Computed values

crystal & space group & measured & theory & E$_{f}$ [eV per atom] \\
\hline
ZnSnAs$_{2}$ & R3m & ZnSnAs2 (I-42d): formation enthalpy = -58.6 kJ/mol, or -0.152 eV/atom & SevenNet-l3i5 (machine-learned potential) & -0.2 \\